{"formula": "gas-phase reaction Hf(CH3O)3Cp + cyclo[CH2SiH2CH2SiH2] → Hf(CH2SiH2CH2SiH2(cyclo[CHCHCHCHCH]))(CH3O)3", "case": "second reactant: a molecular model of a carbosilane ring of two Si; surface modeled: a low-k organosilicate", "xc": "PW6B95-D3(BJ)//ωB97X-D3(BJ)", "remark": "not checked against measurements", "Δ_rH(298 K) [kJ/mol]": 40.3}
{"formula": "osmium silicide (OsSi)", "sg": "Pm-3m, #221", "case": "Os_Si–V_Si defect complex", "xc": "DFT-PBEsol", "remark": "the same calculation in r2SCAN missed its lab check on diffusion in compounds; uses lower magnetic states in which it wasn't relaxed", "migration barrier [eV]": 1.68, "activation enthalpy of diffusion, ΔH_f + ΔH_m, at stoichiometry and 300 °C [eV]": 6.54}